Simulation summary

## sinoite (Si2N2O), point defect O_N, charge -2, spin 1/2, about C1 symmetry, nucleus: Si with 1 O at 1.71 Å and 2 N at 1.78 to 1.82 Å, 2.58 Å from the atom with the most spin
PBEsol on HSE06 geometries results
remark: this charge is never the stable one; the isotropic part lacks core polarization
²⁹Si Fermi contact term: 58.0 MHz
anisotropic ²⁹Si hyperfine constant b (A∥ = a + 2b): -15.4 MHz

## Si, C_Si-Sb_Si complex, charge 0, spin 1/2, about C3v symmetry, nucleus: Si with 4 Si at 2.35 to 2.37 Å, 3.49 Å from the atom with the most spin, mean of 3 alike
DD-PBE0 on HSE06 geometries results
remark: the isotropic part lacks core polarization
²⁹Si Fermi contact term: -11.6 MHz
anisotropic ²⁹Si hyperfine constant b (A∥ = a + 2b): -0.78 MHz

## α-quartz SiO2 (P3221, No. 154), As_Si-O_i complex, charge 0, spin 1/2, about C1 symmetry, nucleus: Si with 4 O at 1.61 Å, 3.25 Å from the atom with the most spin
HSE06 hybrid DFT results
remark: the isotropic part lacks core polarization
²⁹Si Fermi contact term: 0.18 MHz
anisotropic ²⁹Si hyperfine constant b (A∥ = a + 2b): -0.41 MHz

## 4H-SiC, C_Si-V_Si complex, 4H polytype, charge -1, spin 3/2, on the hexagonal site of Si and the quasi-cubic site of Si, about Cs symmetry, nucleus: Si with 4 C at 1.82 to 1.90 Å, 3.79 Å from the atom with the most spin, mean of 2 alike
PBEsol on HSE06 geometries results
remark: the isotropic part lacks core polarization
²⁹Si Fermi contact term: 7.58 MHz
anisotropic ²⁹Si hyperfine constant b (A∥ = a + 2b): -0.25 MHz